formula; system; functional; remark; activation energy from the adsorbed state [eV]; ΔETS vs. isolated reactants [eV]; reverse activation barrier [eV]; effective barrier (largest energy rise from an earlier to a later state along the pathway) [eV]
amorphous SiO2 with 4.1 OH per nm²; "etch step (*O)2SiF2 + ClF3(g) → (*O)SiF3 + *OClF2 (ClF3 breaking the Si-O back bond; once the site has reacted with 1 HF), at the Si that starts bonded to F at 1.57, F at 1.58, O at 1.60 and O at 1.61 Å, whose 1.61 Å bond breaks, 1.45 nm² cell"; rev-vdW-DF2//r2SCAN+rVV10; "r2SCAN+rVV10 missed its lab check on barriers; a higher saddle may lie on the way; a lower path may exist; one patch of a glass that a learned potential made; one site of one small amorphous model; the surface is metastable, as it has a lower form"; 0.64; -0.05; 0.65; 0.64